Calculated properties

Measurements on unstrained AgGaS2 (I-42d) find a shear modulus of 19 GPa and a Young's modulus of 52 GPa. Measurements on unstrained AgGaS2 (chalcopyrite, I-42d) find a C11 of 87.9 GPa (Brillouin scattering), a C12 of 58.4 GPa (Brillouin scattering) and a C13 of 59.2 GPa (Brillouin scattering).
Task: estimate the DFT-PBEsol result for tetragonal AgGaS₂ (I4̄2d, #122) (at the lattice parameters of AgGaSe₂).
Answer: arithmetic mean of the Voigt and Reuss shear moduli 23.15 GPa, isotropic Young's modulus in the Voigt–Reuss–Hill (VRH) scheme 55.84 GPa, elastic stiffness c11 53.76 GPa, elastic stiffness c12 19.52 GPa and elastic stiffness c13 21.37 GPa

Q: What does PBE+D3(BJ) give for hexagonal InS (P6̄m2, #187)?
A: The arithmetic mean of the Voigt and Reuss shear moduli is 16.55 GPa, the isotropic Young's modulus in the Voigt–Reuss–Hill (VRH) scheme is 41.84 GPa, the elastic stiffness c11 is 74.16 GPa, the elastic stiffness c12 is 26.42 GPa and the elastic stiffness c13 is 13.60 GPa.

Task: estimate the DFT-PBE result for trigonal Ga₂AlN₃ (P3m1, #156).
Answer: arithmetic mean of the Voigt and Reuss shear moduli 107.6 GPa, isotropic Young's modulus in the Voigt–Reuss–Hill (VRH) scheme 269.1 GPa, elastic stiffness c11 356.4 GPa, elastic stiffness c12 107.6 GPa and elastic stiffness c13 76.09 GPa

Task: estimate the MEAM (force field) result for tetragonal MnNiCo₆ (P4/mmm, #123).
Answer: arithmetic mean of the Voigt and Reuss shear moduli 83.22 GPa, isotropic Young's modulus in the Voigt–Reuss–Hill (VRH) scheme 219.0 GPa, elastic stiffness c11 280.9 GPa, elastic stiffness c12 158.7 GPa, elastic stiffness c13 155.9 GPa and elastic stiffness c33 277.7 GPa

Task: estimate the PET-OMat-S (machine-learned potential) result for In2PAs (Pm).
Answer: arithmetic mean of the Voigt and Reuss shear moduli 28.41 GPa, isotropic Young's modulus in the Voigt–Reuss–Hill (VRH) scheme 72.22 GPa, Voigt-Reuss-Hill Poisson ratio ν_VRH 0.271, Vickers hardness (empirical model) 4.290 GPa, speed of sound (longitudinal, polycrystalline) 4.266 km s⁻¹ and polycrystalline shear wave velocity 2.391 km s⁻¹

Q: What does SevenNet-l3i5 (machine-learned potential) give for rhombohedral Mg₂HfGeO₆ (R3, #146)?
A: The arithmetic mean of the Voigt and Reuss shear moduli is 77.25 GPa, the isotropic Young's modulus in the Voigt–Reuss–Hill (VRH) scheme is 197.2 GPa, the elastic stiffness c11 is 290.0 GPa, the elastic stiffness c12 is 125.2 GPa, the elastic stiffness c13 is 74.17 GPa and the elastic stiffness c33 is 220.2 GPa.

Task: estimate the PET-OMat-S (machine-learned potential) result for LuPtIn2 (P4/mmm).
Answer: arithmetic mean of the Voigt and Reuss shear moduli 29.49 GPa, isotropic Young's modulus in the Voigt–Reuss–Hill (VRH) scheme 79.45 GPa, elastic stiffness c11 118.5 GPa, elastic stiffness c12 96.98 GPa, elastic stiffness c13 58.59 GPa and elastic stiffness c33 120.3 GPa

Task: estimate the DFT (LDA) result for Mg3S2Se (I-4m2).
Answer: arithmetic mean of the Voigt and Reuss shear moduli 19.25 GPa, isotropic Young's modulus in the Voigt–Reuss–Hill (VRH) scheme 51.75 GPa, elastic stiffness c11 86.52 GPa, elastic stiffness c12 31.37 GPa and elastic stiffness c13 48.47 GPa

Q: What does PET-MAD-S 1.6 (machine-learned potential) give for orthorhombic Nb₂V₂CN₃ (Cmmm, #65)?
A: The arithmetic mean of the Voigt and Reuss shear moduli is 119.7 GPa, the isotropic Young's modulus in the Voigt–Reuss–Hill (VRH) scheme is 314.5 GPa, the Voigt-Reuss-Hill Poisson ratio ν_VRH is 0.314, the speed of sound (longitudinal, polycrystalline) is 7.868 km s⁻¹, the polycrystalline shear wave velocity is 4.100 km s⁻¹ and the Debye temperature Θ_D from the average sound velocity is 634.8 K.

Q: What does PET-OMAD-S (machine-learned potential) give for hexagonal Li₆CuGa (P6̄m2, #187)?
A: The arithmetic mean of the Voigt and Reuss shear moduli is 9.32 GPa, the isotropic Young's modulus in the Voigt–Reuss–Hill (VRH) scheme is 24.80 GPa, the elastic stiffness c11 is 35.08 GPa, the elastic stiffness c12 is 24.53 GPa, the elastic stiffness c13 is 9.50 GPa and the elastic stiffness c33 is 63.21 GPa.

Q: What does PET-OMat-S (machine-learned potential) give for Ga6InAs3Sb4 (R3m)?
A: The arithmetic mean of the Voigt and Reuss shear moduli is 26.80 GPa, the isotropic Young's modulus in the Voigt–Reuss–Hill (VRH) scheme is 67.44 GPa, the elastic stiffness c11 is 83.48 GPa, the elastic stiffness c12 is 28.53 GPa, the elastic stiffness c13 is 24.10 GPa and the elastic stiffness c33 is 98.56 GPa.

Q: What does MACE-MPA-0 (machine-learned potential) give for monoclinic KNaH₂O₂ (Pm, #6)?
A: The arithmetic mean of the Voigt and Reuss shear moduli is 6.58 GPa, the isotropic Young's modulus in the Voigt–Reuss–Hill (VRH) scheme is 16.36 GPa, the Voigt-Reuss-Hill Poisson ratio ν_VRH is 0.243, the speed of sound (longitudinal, polycrystalline) is 3.332 km s⁻¹, the polycrystalline shear wave velocity is 1.941 km s⁻¹ and the Debye temperature Θ_D from the average sound velocity is 258.6 K.